{"compound": "a single Al adatom on Cu(100) under 1.5% of biaxial compression", "method": "r2SCAN+rVV10", "adatom–Cu bond length (shortest) at the lowest-barrier diffusion transition state [Å]": 2.33, "zTS − z_top(clean) for the lowest-barrier hop [Å]": 1.90, "Bader charge in the transition state (TS) of the easiest hop [e]": 0.81, "absolute Hirshfeld spin moment of the adatom at the saddle point of the easiest hop [μ_B]": 0.00}